First-principles data

Task: estimate the r2SCAN+rVV10 result for dicarbonyl(methylcyclopentadienyl)(nitrosyl)molybdenum adsorbed on β-Si3N4(0001) with 6.0 × 10¹⁴ cm⁻² OH and 6.0 × 10¹⁴ cm⁻² NH (simulation cell cross-section 1.50 nm²) (remark: the slab has a lower form).
Answer: shortest distance from the molecule's O to the surface's H 2.12 Å and net Bader charge of the adsorbed molecule 0.01 e

Task: estimate the ωB97M-V//ωB97X-D3(BJ) result for the gas-phase dissociative electron attachment e⁻ + SiFClI2 → SiFClI⁻ + I (remark: not checked against measurements).
Answer: thermochemical threshold energy at 0 K -0.03 eV

Q: What does RPBE give for Ru_3 on clean NiAl(110) (most favorable adsorption geometry found, cluster unreacted with the surface) (remark: the same calculation in r2SCAN+rVV10 missed its lab check; its magnetic state differs between methods)?
A: The binding energy per atom against isolated adatoms (positive if bound) is 0.39 eV, the energy to detach one atom as an isolated adatom is 0.45 eV, the energy per atom relative to the bulk metal is 1.69 eV and the binding energy per atom against free atoms (positive if bound) is 4.29 eV.

Task: estimate the r2SCAN+rVV10 result for a slab model of the orthorhombic Pca21 HfO2 (011) surface (free-standing, 16 cation layers) (polar axis [001], no adsorbates, faces labeled by the initial (as-cut) polarization direction) (remark: not checked against measurements; the film left that phase as it relaxed, and what it became depends on the search; the phase may yet survive in DFT; a lower form may have been missed).
Answer: mean cation Bader charge in cation layer 1 (counted from the polarization's positive face) 2.61 e, mean cation Bader charge in cation layer 2 (counted from the polarization's positive face) 2.63 e, mean cation Bader charge in cation layer 3 (counted from the polarization's positive face) 2.64 e, mean cation Bader charge in cation layer 4 (counted from the polarization's positive face) 2.65 e, mean cation Bader charge in cation layer 5 (counted from the polarization's positive face) 2.65 e and mean cation Bader charge in cation layer 6 (counted from the polarization's positive face) 2.65 e